crystal; symmetry; case; theory; N(E) within ~0.4 eV of E_F [states/eV per atom]
Re₃P₄; P1̄, No. 2; neutral Vac_{P} center (next to 1 P and 4 Re), 35-site supercell; r2SCAN; 0.400